Simulation summary

Crystal & Symmetry & System & Method & Remark & Result \\
\hline
Ca3Zn3BiAs2H3 & R3 & - & GGA-PBEsol & doubtful & ⟨ε$_∞$⟩ 12.33; long-wavelength index of refraction (isotropic average) 3.512 \\
Be$_2$MgS$_4$Zn & P$\bar{4}$2m & -1% biaxial strain parallel to (001) & SOGGA & without LO-TO splitting & highest Γ-point phonon frequency 575 cm⁻¹ \\